[PBEsol] NiY (P6_3/mmc) (remark: doubtful): ⟨vF⟩ = 4.265 10⁵ m/s
[PBEsol] As2TeO6 (Aea2): onset energy of strong light absorption (abs. coeff. 10/μm) = 2.814 eV, reflectivity R(λ = 589 nm) = 17.86 %, refractive index n (λ = 589 nm) = 2.453, Im(ñ) at 589 nm = 0.149, refractive index n (λ = 193 nm) = 2.216, Im(ñ) at 193 nm = 1.131
[PBEsol] Ni5Cr (Cmmm): formation enthalpy = -0.01 eV/atom
[DD-r2SCANH] C17H10N5O8Se4 (P-1) (remark: doubtful: the k-mesh, or the interpolation on it, may be too coarse): calculated min. direct gap = 1.582 eV
[SevenNet-0 (machine-learned potential)] Al4PtRu3 (Pmmm): modulus of rigidity (Hill average) = 51.25 GPa, Hill-averaged Young's modulus = 140.5 GPa, VRH Poisson's ratio = 0.370, isotropic aggregate VP = 5.213 km/s, shear sound speed (polycrystalline) = 2.365 km/s, θD^el = 331.5 K
[r2SCAN+D3(BJ)] CHN5Te3 (Cc): density of states within about 0.4 eV of the Fermi energy = 0.205 states/eV per atom
[MACE-MPA-0 (machine-learned potential)] ZnBePb2Se4 (Pmmm) (remark: without LO-TO splitting): highest phonon wavenumber at q = 0 (without LO–TO splitting) = 209 cm-1
[HSE06+BSE] SbNO2F6 (Cmmm): Eb (lowest direct exciton) = 3.331 eV, E_opt (first bright exciton) = 4.281 eV, reflectivity R(λ = 589 nm) = 4.179 %, refractive index n (λ = 589 nm) = 1.514